Calculated properties

formula, case, theory, remark, result
O vacancy in the vicinity of the a-InGaZnO4/a-SiO2 interface (model no. 2), "0.5 Å into the amorphous InGaZnO4 from interface 2, total charge 0, reaction: among the atoms of the O vacancy + H2, a step that breaks In-Si, Zn-O and H-H and forms In-O, In-O, In-O, In-H, Zn-O, Zn-O and Si-H", r²SCAN + harmonic transition-state theory, one path at one site in one model; a more direct path may be much lower; only H's modes are counted; no tunnelling; not checked against measurements, "forward H/D kinetic isotope effect at 125 °C 2.6; forward H/D kinetic isotope effect at 400 °C 2.3; reverse-rate isotope ratio, H over D, at T = 125 °C 2.0; reverse-rate isotope ratio, H over D, at T = 400 °C 1.7"
O-vacancy defect near the interface of an amorphous Al2O3 film on amorphous InGaZnO4, "5.1 Å into the amorphous Al2O3 from interface 2, total charge +1, reaction: H in the O vacancy → the vacancy + H on a nearby anion", r²SCAN + harmonic transition-state theory, one path at one site in one model; only H's modes are counted; no tunnelling; not checked against measurements, "forward H/D kinetic isotope effect at 125 °C 2.3; forward H/D kinetic isotope effect at 400 °C 1.8; reverse-rate isotope ratio, H over D, at T = 125 °C 4.3; reverse-rate isotope ratio, H over D, at T = 400 °C 2.5"
SiO2 on Si0.5Ge0.5(001) pseudomorphic to Si, "Si dangling bond (backed by two Si and one Ge, a centre of the Pb family) near the interface, 0.9 Å into the Si0.5Ge0.5 from interface 1, total charge 0, reaction: Si• + H2 → Si-H + H", r²SCAN + harmonic transition-state theory, "one path at one site in one model; the released atom ends up bonded, not free; the reactants have a lower arrangement; only H's modes are counted; no tunnelling; the same calculation in HSE06 missed its lab check", forward H/D kinetic isotope effect at 125 °C 4.6; forward H/D kinetic isotope effect at 400 °C 2.8
HfO2 over a SiO2 interfacial layer on Si(110), "Si dangling bond (backed by three Si, a centre of the Pb family) near the interface, 0.7 Å into the Si from interface 1, the upper (110) face of Si against SiO2, total charge 0, reaction: Si• + H2 → Si-H + H", r²SCAN + harmonic transition-state theory, one path at one site in one model; a doubtful saddle; no saddle lies above both ends; only H's modes are counted; no tunnelling; the same calculation in HSE06 missed its lab check, forward H/D kinetic isotope effect at 125 °C 4.3; forward H/D kinetic isotope effect at 400 °C 2.7
near-interface Si dangling bond with three Si back-bonds at Al2O3/Si(001), "0.5 Å into the Si from interface 2, the lower (001) face of Si against Al2O3, total charge +1, reaction: Si-H + H on an anion → bare Si + H2", r²SCAN + harmonic transition-state theory, "one path at one site in one model; only H's modes are counted, with one too many at the saddle; no tunnelling; the same calculation in HSE06 missed its lab check", "forward H/D kinetic isotope effect at 125 °C 2.6; forward H/D kinetic isotope effect at 400 °C 1.6; reverse-rate isotope ratio, H over D, at T = 125 °C 1.4; reverse-rate isotope ratio, H over D, at T = 400 °C 1.3"
"silicon dangling bond with two Si neighbors and one O neighbor, near the interface between Si(001) and SiO2", "1.2 Å into the Si from interface 1, total charge 0, reaction: Si-H + H2O → Si-OH + H2", r²SCAN + harmonic transition-state theory, one path at one site in one model; only H's modes are counted; no tunnelling; not checked against measurements, forward H/D kinetic isotope effect at 125 °C 5.0; forward H/D kinetic isotope effect at 400 °C 2.8
O vacancy near the interface of SiO2 on polar 4H-SiC surfaces, "3.5 Å into the amorphous SiO2 from interface 1, the Si face, (0001), of 4H-SiC against SiO2, total charge 0, reaction: Si-Si + H2 → Si-H + H-Si", r²SCAN + harmonic transition-state theory, one path at one site in one model; only H's modes are counted; no tunnelling; not checked against measurements, "forward H/D kinetic isotope effect at 125 °C 1.6; forward H/D kinetic isotope effect at 400 °C 1.8; reverse-rate isotope ratio, H over D, at T = 125 °C 2.6; reverse-rate isotope ratio, H over D, at T = 400 °C 1.9"
a Si dangling bond (backed by three Si) near the interface of Si2N2O on Si(001), "1.0 Å into the Si from interface 2, total charge 0, reaction: Si-H + HF → Si-F + H2", r²SCAN + harmonic transition-state theory, "one path at one site in one model; the bonds that change differ from those named; only H's modes are counted, with one too many at the saddle; no tunnelling; not checked against measurements", "forward H/D kinetic isotope effect at 125 °C 2.0; forward H/D kinetic isotope effect at 400 °C 1.4; reverse-rate isotope ratio, H over D, at T = 125 °C 1.6; reverse-rate isotope ratio, H over D, at T = 400 °C 1.5"
SiO2 on Si0.75Ge0.25(001) pseudomorphic to Si, "Si dangling bond (backed by two Si and one Ge, a model of the Pb1 centre) near the interface, 1.0 Å into the Si0.75Ge0.25 from interface 1, total charge 0, reaction: Si-H + H′2 → Si-H′ + HH′", r²SCAN + harmonic transition-state theory, one path at one site in one model; only H's modes are counted; no tunnelling; the same calculation in HSE06 missed its lab check, "forward H/D kinetic isotope effect at 125 °C 2.3; forward H/D kinetic isotope effect at 400 °C 2.1; reverse-rate isotope ratio, H over D, at T = 125 °C 2.0; reverse-rate isotope ratio, H over D, at T = 400 °C 2.0"
an O vacancy near the interface of amorphous HfO2 on amorphous InGaZnO4, "2.0 Å into the amorphous InGaZnO4 from interface 2, total charge 0, reaction: the O vacancy + H2 → 2 H on its cations", r²SCAN + harmonic transition-state theory, one path at one site in one model; only H's modes are counted; no tunnelling; not checked against measurements, "forward H/D kinetic isotope effect at 125 °C 3.0; forward H/D kinetic isotope effect at 400 °C 2.3; reverse-rate isotope ratio, H over D, at T = 125 °C 1.7; reverse-rate isotope ratio, H over D, at T = 400 °C 1.6"
trivalent Si center back-bonded to two N atoms and one O atom near the Si(001)/Si4O5N2 interface, "4.1 Å into the amorphous Si4O5N2 from interface 1, total charge 0, reaction: Si-H + HF → Si-F + H2", r²SCAN + harmonic transition-state theory, "one path at one site in one model; an end point may not be fully relaxed; more than one step, with one saddle converged; only H's modes are counted; no tunnelling; not checked against measurements", forward H/D kinetic isotope effect at 125 °C 3.0; forward H/D kinetic isotope effect at 400 °C 2.2
O-vacancy defect near the interface of an amorphous Al2O3 film on amorphous In3GaZn2O8, "5.1 Å into the amorphous Al2O3 from interface 2, total charge 0, reaction: the O vacancy + H2 → 2 H on its cations", r²SCAN + harmonic transition-state theory, one path at one site in one model; only H's modes are counted; no tunnelling; not checked against measurements, "forward H/D kinetic isotope effect at 125 °C 2.6; forward H/D kinetic isotope effect at 400 °C 2.2; reverse-rate isotope ratio, H over D, at T = 125 °C 2.6; reverse-rate isotope ratio, H over D, at T = 400 °C 1.9"
a Ge dangling bond (backed by three Ge) near the interface of GeO2 on Ge(001), "1.5 Å into the Ge from interface 2, total charge +1, reaction: Ge-H → bare Ge + H in a nearby bond", r²SCAN + harmonic transition-state theory, "one path at one site in one model; more than one step, with one saddle converged; a carrier stays in the bands, so the reacting atoms have another charge; only H's modes are counted; no tunnelling; not checked against measurements", forward H/D kinetic isotope effect at 125 °C 2.0; forward H/D kinetic isotope effect at 400 °C 1.6
regular Al-Sn bond near the interface of amorphous Al2O3 on SnO(001), "0.7 Å into the SnO from interface 1, total charge 0, reaction: Al-Sn + H2 → Al-H + H-Sn", r²SCAN+rVV10 + harmonic transition-state theory, one path at one site in one model; the reactants have a lower arrangement; only H's modes are counted; no tunnelling; not checked against measurements, forward H/D kinetic isotope effect at 125 °C 3.1; forward H/D kinetic isotope effect at 400 °C 2.4
an O vacancy near the interface of amorphous HfO2 on amorphous SiO2, "0.3 Å into the amorphous HfO2 from interface 1, total charge 0, reaction: the O vacancy + H2 → 2 H on its cations", r²SCAN + harmonic transition-state theory, one path at one site in one model; the H2 is bound to the site; the reactants have a lower arrangement; only H's modes are counted; no tunnelling; not checked against measurements, forward H/D kinetic isotope effect at 125 °C 2.6; forward H/D kinetic isotope effect at 400 °C 2.1
O-vacancy defect near the interface of an amorphous Al2O3 film on amorphous InGa3Zn2O8, "2.0 Å into the amorphous Al2O3 from interface 1, total charge +1, reaction: H in the O vacancy → the vacancy + H on a nearby anion", r²SCAN + harmonic transition-state theory, one path at one site in one model; only H's modes are counted; no tunnelling; not checked against measurements, forward H/D kinetic isotope effect at 125 °C 2.0; forward H/D kinetic isotope effect at 400 °C 1.6
a Ge dangling bond (backed by two Ge and one O) near the interface of Al2O3 on Ge(001), "0.3 Å into the Ge from interface 2, the lower (001) face of Ge against Al2O3, total charge +1, reaction: Ge-H → bare Ge + H in a nearby bond", r²SCAN + harmonic transition-state theory, "one path at one site in one model; a route with other bond changes is lower; a carrier stays in the bands, so the reacting atoms have another charge; only H's modes are counted; no tunnelling; not checked against measurements", "forward H/D kinetic isotope effect at 125 °C 2.1; forward H/D kinetic isotope effect at 400 °C 1.7; reverse-rate isotope ratio, H over D, at T = 125 °C 1.7; reverse-rate isotope ratio, H over D, at T = 400 °C 1.5"
Ge2O≡Si• center near the interface of HfO2/SiO2 with Si0.75Ge0.25(001) coherently strained to Si, "0.4 Å into the Si0.75Ge0.25 from interface 4, the lower (001) face of Si0.75Ge0.25 against SiO2, total charge 0, reaction: Si-H → H in one of that atom's back bonds", r²SCAN + harmonic transition-state theory, one path at one site in one model; only H's modes are counted; no tunnelling; the same calculation in HSE06 missed its lab check, "forward H/D kinetic isotope effect at 125 °C 1.8; forward H/D kinetic isotope effect at 400 °C 1.6; reverse-rate isotope ratio, H over D, at T = 125 °C 1.4; reverse-rate isotope ratio, H over D, at T = 400 °C 1.4"
near-interface N dangling bond back-bonded to three Ga for SiO2 on polar GaN faces, "0.8 Å into the GaN from interface 2, the N face, (000-1), of GaN against SiO2, total charge 0, reaction: N• + H2 → N-H + H", r²SCAN + harmonic transition-state theory, one path at one site in one model; a higher saddle may be missing; only H's modes are counted; no tunnelling; not checked against measurements, "forward H/D kinetic isotope effect at 125 °C 1.1; forward H/D kinetic isotope effect at 400 °C 1.3; reverse-rate isotope ratio, H over D, at T = 125 °C 1.0; reverse-rate isotope ratio, H over D, at T = 400 °C 1.1"
near-interface N dangling bond back-bonded to two Si for Si3N4 on Si(001), "0.1 Å into the Si from interface 2, total charge 0, reaction: N-H → bare N + H in a nearby bond", r²SCAN + harmonic transition-state theory, one path at one site in one model; only H's modes are counted; no tunnelling; not checked against measurements, "forward H/D kinetic isotope effect at 125 °C 4.6; forward H/D kinetic isotope effect at 400 °C 2.6; reverse-rate isotope ratio, H over D, at T = 125 °C 1.6; reverse-rate isotope ratio, H over D, at T = 400 °C 1.5"
a regular Si-O bond near the interface of SiO2 on the polar faces of Al0.25Ga0.75N, "1.6 Å into the amorphous SiO2 from interface 1, the metal face, (0001), of Al0.25Ga0.75N against SiO2, total charge 0, reaction: Si-O + H2 → Si-H + H-O", r²SCAN + harmonic transition-state theory, "one path at one site in one model; may include a change elsewhere in the stack; only H's modes are counted, with one too many at the saddle; no tunnelling; not checked against measurements", "forward H/D kinetic isotope effect at 125 °C 0.7; forward H/D kinetic isotope effect at 400 °C 0.9; reverse-rate isotope ratio, H over D, at T = 125 °C 1.5; reverse-rate isotope ratio, H over D, at T = 400 °C 1.2"
"near-interface regular Al–O bond, a-ZrO2 on a-Al2O3", "1.0 Å into the amorphous Al2O3 from interface 1, total charge 0, reaction: among the atoms of Al-O + HF, a step that breaks Zr-F, Zr-F, O-Al, O-H and Al-O and forms O-H, Al-F and Al-F", r²SCAN + harmonic transition-state theory, "one path at one site in one model; a more direct path may be much lower; an end point may not be fully relaxed; only H's modes are counted, with one too many at the saddle; no tunnelling; not checked against measurements", "forward H/D kinetic isotope effect at 125 °C 0.8; forward H/D kinetic isotope effect at 400 °C 0.9; reverse-rate isotope ratio, H over D, at T = 125 °C 1.0; reverse-rate isotope ratio, H over D, at T = 400 °C 1.0"
O vacancy in the interfacial region between Al2O3 and the As-terminated In0.5Ga0.5As(001) substrate, "1.0 Å into the amorphous Al2O3 from interface 1, the upper As-terminated (001) face of In0.5Ga0.5As against Al2O3, total charge +1, reaction: H in the O vacancy → the vacancy + H on a nearby anion", r²SCAN + harmonic transition-state theory, "one path at one site in one model; more than one step, with one saddle converged; only H's modes are counted; no tunnelling; not checked against measurements", "forward H/D kinetic isotope effect at 125 °C 2.1; forward H/D kinetic isotope effect at 400 °C 1.7; reverse-rate isotope ratio, H over D, at T = 125 °C 4.3; reverse-rate isotope ratio, H over D, at T = 400 °C 2.4"
O-vacancy defect near the interface of an amorphous HfO2 film on amorphous InGaZn4O7, "0.8 Å into the amorphous HfO2 from interface 2, total charge +2, reaction: H in the O vacancy + H on a nearby anion → the vacancy + H2", r²SCAN + harmonic transition-state theory, "one path at one site in one model; the reactants have a lower arrangement; only H's modes are counted, with one too many at the saddle; no tunnelling; not checked against measurements", forward H/D kinetic isotope effect at 125 °C 1.6; forward H/D kinetic isotope effect at 400 °C 1.2
a Si dangling bond (backed by three C) near the interface of Al2O3 on 4H-SiC(0001), "0.8 Å into the 4H-SiC from interface 1, the Si face, (0001), of 4H-SiC against Al2O3, total charge 0, reaction: Si-H → bare Si + H in a nearby bond", r²SCAN + harmonic transition-state theory, "one path at one site in one model; the bonds that change differ from those named; only H's modes are counted, with one too many at the saddle; no tunnelling; the same calculation in HSE06 missed its lab check", "forward H/D kinetic isotope effect at 125 °C 0.6; forward H/D kinetic isotope effect at 400 °C 0.8; reverse-rate isotope ratio, H over D, at T = 125 °C 0.9; reverse-rate isotope ratio, H over D, at T = 400 °C 0.9"
N vacancy in the near-interface region of Si3N4 on polar-face GaN, "1.2 Å into the amorphous Si3N4 from interface 1, the Ga face, (0001), of GaN against Si3N4, total charge +1, reaction: the N vacancy + H2 → 2 H on its cations", r²SCAN + harmonic transition-state theory, one path at one site in one model; only H's modes are counted; no tunnelling; not checked against measurements, "forward H/D kinetic isotope effect at 125 °C 2.2; forward H/D kinetic isotope effect at 400 °C 2.0; reverse-rate isotope ratio, H over D, at T = 125 °C 2.2; reverse-rate isotope ratio, H over D, at T = 400 °C 1.7"
O-vacancy defect near the interface of an amorphous HfO2 film on amorphous Al2O3, "0.1 Å into the amorphous Al2O3 from interface 1, total charge +1, reaction: H in the O vacancy → the vacancy + H on a nearby anion", r²SCAN + harmonic transition-state theory, "one path at one site in one model; only H's modes are counted, with one too many at the saddle; no tunnelling; not checked against measurements", "forward H/D kinetic isotope effect at 125 °C 0.9; forward H/D kinetic isotope effect at 400 °C 0.9; reverse-rate isotope ratio, H over D, at T = 125 °C 2.1; reverse-rate isotope ratio, H over D, at T = 400 °C 1.5"
an O vacancy near the interface of amorphous Al2O3 on β-Ga2O3(-201), "1.0 Å into the amorphous Al2O3 from interface 2, total charge +1, reaction: H in the O vacancy → the vacancy + H on a nearby anion", r²SCAN + harmonic transition-state theory, "one path at one site in one model; only H's modes are counted, with one too many at the saddle; no tunnelling; not checked against measurements", forward H/D kinetic isotope effect at 125 °C 1.0; forward H/D kinetic isotope effect at 400 °C 1.0
an O vacancy near the interface of amorphous Al2O3 on monolayer WSe2, "1.7 Å into the amorphous Al2O3 from interface 1, total charge +1, reaction: H in the O vacancy → the vacancy + H on a nearby anion", r²SCAN+rVV10 + harmonic transition-state theory, one path at one site in one model; may include a change elsewhere in the stack; only H's modes are counted; no tunnelling; not checked against measurements, "forward H/D kinetic isotope effect at 125 °C 2.3; forward H/D kinetic isotope effect at 400 °C 1.7; reverse-rate isotope ratio, H over D, at T = 125 °C 4.4; reverse-rate isotope ratio, H over D, at T = 400 °C 2.4"
an O vacancy near the interface of amorphous Al2O3 on bixbyite In2O3(001), "0.1 Å into the bixbyite In2O3 from interface 2, total charge +1, reaction: H in the O vacancy → the vacancy + H on a nearby anion", r²SCAN + harmonic transition-state theory, one path at one site in one model; may include a change elsewhere in the stack; only H's modes are counted; no tunnelling; not checked against measurements, "forward H/D kinetic isotope effect at 125 °C 1.8; forward H/D kinetic isotope effect at 400 °C 1.6; reverse-rate isotope ratio, H over D, at T = 125 °C 5.5; reverse-rate isotope ratio, H over D, at T = 400 °C 2.7"
an N dangling bond (backed by two Al and one Ga) near the interface of Si3N4 on the polar faces of Al0.25Ga0.75N, "0.8 Å into the Al0.25Ga0.75N from interface 2, the N face, (000-1), of Al0.25Ga0.75N against Si3N4, total charge 0, reaction: N-H + H′2 → N-H′ + HH′", r²SCAN + harmonic transition-state theory, "one path at one site in one model; an end point may not be fully relaxed; more than one step, with one saddle converged; only H's modes are counted; no tunnelling; not checked against measurements", forward H/D kinetic isotope effect at 125 °C 3.9; forward H/D kinetic isotope effect at 400 °C 2.4